{"formula": "β-CaB₄O₇", "xc": "G0W0 with the Bethe-Salpeter equation (from r2SCAN)", "lowest direct exciton energy (G0W0+BSE) [eV]": 9.74, "theoretical exciton binding energy included in the optical gap [eV]": 1.29}